When Al2Ga2SbAs3 in No. 6 is calculated with hybrid DFT (HSE06) (remark: doubtful: it includes the strain energy of another functional's geometry), the mixing energy relative to GaAlSb2 and GaAlAs2 in the R3m structure is 20.87 meV/atom.